Crystal & Symmetry & Theory & Remark & Mean Fermi velocity [10⁵ m/s] \\
\hline
cubic SrMgAgBi & F$\bar{4}$3m & r2SCAN meta-GGA & - & 5.180 \\
cubic WTi & Fd$\bar{3}$m & MS-B86bl & doubtful & 4.093 \\
NiAs-type scandium monotelluride & - & DFT-LDA & doubtful & 3.174 \\
rock salt zinc telluride & Fm$\bar{3}$m & TM & doubtful & 6.604 \\
monoclinic titanium monoaluminide & P2$_1$/m & HSE06 hybrid DFT & doubtful & 2.858 \\
tetragonal Mg$_2$LiNi & P4/mmm & r2SCAN meta-GGA & doubtful & 5.104 \\
rhombohedral ordered ScTe$_{0.5}$S$_{0.5}$ & R3m & r2SCAN meta-GGA & - & 2.818 \\
cubic platinum diantimonide & Fm$\bar{3}$m & HSE12s+SOC & doubtful & 6.848 \\